PBEsol gives Sr2LiSi (space group Amm2) (on the lattice of Sr2CuSi) a room-temperature resistivity of 100.4 uOhm cm.
PBEsol predicts that TiZn6Rh (space group Fm-3m) has a vL (polycrystal) of 4.916 km s⁻¹, an aggregate shear-wave velocity VS of 2.530 km s⁻¹ and a θD from the mean sound velocity of 351.5 K.
HSE06+D3(BJ) predicts that AsTe2 (space group C2/m) has a DOS within ~0.2 eV of EF of 0.313 states/eV per atom.
r²SCAN gives PtPd2 (space group Cmcm) (remark: without LO-TO splitting) a maximum zone-center phonon frequency (no LO-TO splitting) of 214 1/cm.
SevenNet-l3i5 (machine-learned potential) gives InGa4P3Sb2 (space group R3m) (on the lattice of InGa4As3Sb2) a frequency of the lowest Γ-point optical mode (negative values denote imaginary frequencies) of 37.73 1/cm.
r²SCAN predicts that Mg4CdTe5 (space group R3m) has a directionally averaged hole effective mass (harmonic mean) of 0.429 m0.
r²SCAN+D3(BJ) predicts that Ba2SeH2 (space group I4/mmm) has a mean atomic volume of 23.9 Å³/atom.
PBEsol predicts that Mo3Co (space group Pm-3n) has an elastic stiffness constant C44 of 92.12 GPa, a largest on-site spin moment of 0.976 Bohr magnetons, a νH of 0.305, a vL (polycrystal) of 6.495 km s⁻¹, an aggregate shear-wave velocity VS of 3.438 km s⁻¹ and a θD from the mean sound velocity of 473.4 K.
PBEsol gives TaTi5C6 (space group P-3m1) a room-temperature resistivity of 19.3 uOhm cm.
TASK gives HfSe2 (space group I-42d) a theoretical band gap of 2.81 eV. In experiments on HfSe2 (P-3m1), the band gap is 1.1 eV.
r²SCAN gives MgMoCu2 (space group P4/mmm) (remark: without LO-TO splitting) a maximum zone-center phonon frequency (no LO-TO splitting) of 270 1/cm.
r²SCAN predicts that AuTaO3 (space group R-3c) (on the lattice of AgTaO3) (remark: without LO-TO splitting) has a maximum zone-center phonon frequency (no LO-TO splitting) of 893 1/cm.